Simulation summary

the reaction C2H2* → 2 CH* on Si-terminated Mo3Si(110) precovered with 11.8 N per nm², 1.35 nm² cell
functional: optB88-vdW//rev-vdW-DF2
remark: the same calculation in rev-vdW-DF2 missed its lab check on clean surfaces' barriers; the layer has a lower arrangement that the search missed; the surface itself rearranges; the layer rearranges into a lower form than its reference; may include a further rebuilding of the surface
change in transition-state energy from the clean surface, with both energies relative to the gas: 0.29 eV

SiH3Cl* → SiH3* + Cl* on Co/Si-terminated CoSi(100) with 1.9 (EtCp) per nm² already adsorbed, 1.56 nm² cell
functional: optB88-vdW//rev-vdW-DF2
remark: the same calculation in rev-vdW-DF2 missed its lab check on clean surfaces' barriers; the clean surface's value is doubtful; the clean surface's cell may differ in width
change in transition-state energy from the clean surface, with both energies relative to the gas: -0.14 eV

the reaction N2H4* → 2 NH2* on Ru(0001) precovered with 1.9 chd per nm², 1.59 nm² cell, chd: 1,3-cyclohexadiene
functional: r2SCAN+rVV10//rev-vdW-DF2
remark: the same calculation in rev-vdW-DF2 missed its lab check on clean surfaces' barriers; the clean surface's cell may differ in width
change in transition-state energy from the clean surface, with both energies relative to the gas: 0.61 eV

breakup of surface-bound (CH3)2NNH2 into adsorbed N(CH3)2 and NH2 fragments on the (110) face of molybdenum already carrying 2.9 (CH3)3CN per square nanometer, 1.75 nm² cell
functional: r2SCAN+rVV10//rev-vdW-DF2
remark: the same calculation in rev-vdW-DF2 missed its lab check on clean surfaces' barriers; the clean surface's cell may differ in width
change in transition-state energy from the clean surface, with both energies relative to the gas: 1.28 eV

loss of one H atom from adsorbed CH3CH2OH to the Ir(111) surface, leaving CH3CH2O* and H*, at a CH2CHCH2 precoverage of 2.9 per nm², 1.03 nm² cell
functional: rev-vdW-DF2
remark: this method missed its lab check on clean surfaces' barriers; it binds differently on the clean surface
change in transition-state energy from the clean surface, with both energies relative to the gas: 0.14 eV